Simulation summary

* Ga2V3O8 [P63mc], (11-20) surface: r2SCAN meta-GGA E$_{surf}$ 1.53 J/m²
* InAg$_3$Li [R$\bar{3}$m, No. 166], slab: large: RPBE (remark: relaxed again to a volume 8% larger than its try's) RPBE adsorption energy of OOH 2.65 eV
* NaTl-type InLi (110) surface: DFT (PBEsol) electron work function 4.08 eV
* Ni$_{15}$Co$_2$Sc$_2$ [R$\bar{3}$m, No. 166]: r2SCAN meta-GGA volumetric mass density 8.05 g/cm3, ΔE vs. competing phases 46 meV/atom, atomisation energy per atom 4.73 eV atom⁻¹, DOS(E$_F$) 0.96 per eV per atom
* Bi2In2Se5 [P3m1]: r2SCAN+rVV10 E$_f$ -0.53 eV atom⁻¹
* AgSe$_2$ (201) surface [Pa$\bar{3}$, No. 205]: r2SCAN+rVV10 E$_{surf}$ 0.55 J/m²
* AgCuIn2Te4 [I-4]: HSE06+D3 calculated minimum direct energy gap 1.14 eV, calculated E$_g$ (with SOC) 0.88 eV, volumetric mass density 6.18 g/cm3, ΔE vs. competing phases 3 meV/atom
* W$_3$Nb$_2$ [I4/mmm, No. 139]: r2SCAN meta-GGA volumetric mass density 14.72 g/cm3, ΔE vs. competing phases 8 meV/atom, atomisation energy per atom 7.41 eV atom⁻¹, DOS(E$_F$) 0.47 per eV per atom